rev-vdW-DF2//r2SCAN+rVV10 predicts that the reaction O-H* + Ru(cymene)(chd) → O-Ru(cymene)(chd·H)* (Ru(cymene)(chd) = (1,3-cyclohexadiene)(p-cymene)ruthenium) on TiN(111), with a full layer of O in the places of the next N, and H on one O in three (0.93 nm² cell) (remark: not checked against measurements) has a reaction energy with the products still adsorbed, referenced to the separated reactants of -0.51 eV.

r2SCAN+rVV10 predicts that the reaction O-H* + HfCp(NMe2)3 → O-Hf(C5H5)(NMe2)2* + HNMe2 (HfCp(NMe2)3 = (cyclopentadienyl)tris(dimethylamido)hafnium) at a full inhibitor layer of 1,2,4-triazole (bound by triazole + OH* → C2H2N3* + H2O; 4.2 per nm²), less one molecule per cell, on a-HfO2 with a surface OH coverage of 6.7 per nm² (lateral cell area: 1.19 nm²) (remark: not checked against measurements; a surface atom is drawn up, over an unknown barrier; one patch of a glass that a learned potential made) has a reaction energy with the products still adsorbed, referenced to the separated reactants of -1.09 eV and an energy of the separated products relative to the separated reactants of -0.60 eV.